tetragonal VIrPtZn (P4mm) by DFT-r2SCAN → Im ε_inter at ħω = 0.5 eV 65, Im ε_inter at ħω = 0.75 eV 42, Im ε_inter at ħω = 1 eV 41, Im ε_inter at ħω = 1.25 eV 42, Im ε_inter at ħω = 1.5 eV 42, Im ε_inter at ħω = 2 eV 30
tetragonal Sr2Pt3ZnGa4 (P-4m2) by DFT-r2SCAN → Im ε_inter at ħω = 3 eV 6.1, Im ε_inter at ħω = 5 eV 6.0
PdAgAl2 (Fm-3m) by DFT-r2SCAN → Im ε_inter at ħω = 3 eV 13, Im ε_inter at ħω = 5 eV 5.4
monoclinic Sc8Ni2Ru (C2/m) by DFT-r2SCAN → Im ε_inter at ħω = 0.5 eV 44, Im ε_inter at ħω = 0.75 eV 35, Im ε_inter at ħω = 1 eV 23, Im ε_inter at ħω = 1.25 eV 21, Im ε_inter at ħω = 1.5 eV 20, Im ε_inter at ħω = 2 eV 19